Calculated properties

At the r²SCAN+rVV10 level, olivine-type LiScSiO4 shows an electron density-of-states effective mass of 3.22 m_e, a m*_DOS,h of 9.55 m_e, a smallest splitting between the lowest and next conduction bands near the conduction band minimum of 0.00 eV, a smallest principal value of the conduction-band effective mass tensor of 2.04 m_e, a m*e along the heaviest axis of 6.30 m_e and an energy separation between the CBM and the opposite-spin conduction band edge of 0.00 eV.
As measured, HgGa2S4 (I-4) has a smallest direct gap of 2.84 eV. At the G₀W₀@r²SCAN level, defect chalcopyrite mercury thiogallate (start: r²SCAN) shows a G0W0-corrected r2SCAN minimum direct band gap of 3.03 eV and an energy difference between the lowest direct and fundamental quasiparticle gaps (G₀W₀, r²SCAN starting point) of 0.00 eV.
At the r2SCAN level, monoclinic Er3CuGe3 [C2/m, monoclinic] shows a formation energy from the elements of -0.85 eV/atom.
At the HSE06+D3 level, rhombohedral InSiTe3 [R-3, rhombohedral] shows a theoretical E_gap of 1.18 eV.
According to r2SCAN, rhombohedral Mn3Co4Si [R-3m, rhombohedral] has an average volume per atom of 11.2 A^3/atom.
According to r2SCAN, hexagonal La2Si3O9 [P63/m, hexagonal] has a calculated density of 4.15 g/cm³, a ΔE vs. competing phases of 43 meV/atom and a crystal binding energy relative to isolated atoms of 6.73 eV/atom.
At the r²SCAN+U level, Ti7RuV16O32 [I-42m] (remark: the magnetic order is undecided) shows a largest atomic magnetic moment of 2.57 Bohr magnetons, a Js of 0.00 T and a spin polarization ratio at the Fermi energy (absolute value) of 0.00 %.
At the r2SCAN level, hexagonal Y6Ni2Pt [P-62m, hexagonal] shows a modulus of elasticity in shear of 12 GPa and an elastic modulus of 34 GPa.
According to r2SCAN, trigonal BaLa2O2(12-32) [P-3m1, trigonal] (remark: perhaps lowered by a distortion) has a specific surface energy of 0.52 J/m2.
According to r²SCAN+rVV10, tetragonal Al2SeS2 [I41md, tetragonal] has a formation energy from the elements of -1.15 eV/atom.
At the r2SCAN level, orthorhombic Zr2CdIn3 [Cmmm, orthorhombic] shows a bulk modulus of 92 GPa.
At the HSE06 level, trigonal CaMg2F6 [P-31m, trigonal] shows a theoretical E_gap of 9.61 eV.
According to r2SCAN, monoclinic La3Si2O7Cl3(011) [P21, monoclinic] has a specific surface energy of 0.79 J/m2.
At the r²SCAN+rVV10 level, antiperovskite Sc3InN shows a calculated density of 5.00 g/cm³, a ΔE vs. competing phases of -115 meV/atom, a crystal binding energy relative to isolated atoms of 5.33 eV/atom and a total density of states (TDOS) at EF of 0.47 per eV per atom.
According to DD-RSH-CAM with spin-orbit coupling, monoclinic Ba2WO3F4 [Cc, monoclinic] has a theoretical DD-RSH-CAM direct–fundamental gap difference Eg,dir − Eg of 0.00 eV.
At the r2SCAN level, tetragonal CaLa2O2 [I4/mmm, tetragonal] shows a net magnetization of 0.23 μB per atom.
According to HSE06+D3, tetragonal GaAlSb2 [P-4m2, tetragonal] has a theoretical smallest direct gap of 1.36 eV, a theoretical SOC-corrected band gap of 0.94 eV, a calculated density of 5.06 g/cm³ and a ΔE vs. competing phases of 5 meV/atom.
At the r2SCAN level, tetragonal Ca2HgZnS4 [I-42m, tetragonal] shows an average volume per atom of 26.5 A^3/atom.
At the the study of adsorption in HSE06 (starting from r²SCAN's structures) level, chalcopyrite silver gallium telluride(110) shows an energy of adsorption of CO from the Heyd–Scuseria–Ernzerhof (HSE06) functional of -0.12 eV.
At the r2SCAN level, the (22-1) surface of Ti6In2O [C2/m] shows an E_vac − EF of 3.98 eV.
At the r2SCAN level, a neutral O-site vacancy in tetragonal barium orthotitanate [I4/mmm, tetragonal] (remark: unsure) shows a change in net spin moment caused by a single vacancy of 0.00 Bohr magnetons.
At the r2SCAN level, monoclinic TiNb5C5(131) [Cm, monoclinic] (slab: large) shows a hydrogen adsorption energy calculated with the r²SCAN functional of -0.74 eV, a chlorine adsorption energy calculated with the r²SCAN functional of -2.15 eV and a r²SCAN adsorption energy difference ΔE_H* − ΔE_Cl* of 1.41 eV.
At the r2SCAN level, Ba2Ti3Ta4O18 [P21/c] shows an average volume per atom of 12.7 A^3/atom.
At the r²SCAN+U level, orthorhombic AlMoO4 [Cmmm, orthorhombic] shows a calculated density of 5.17 g/cm³.